Simulation summary

[r²SCAN on HSE06 geometries] alpha-Al2O3 (space group R-3c), C on O's site next to interstitial H, charge 0, spin 1/2, about C1 symmetry: N↑ − N↓ summed over all Al atoms = 0.09 electrons, N↑ − N↓ summed over all C atoms = 0.66 electrons, N↑ − N↓ summed over all H atoms = 0.06 electrons, N↑ − N↓ summed over all O atoms = 0.20 electrons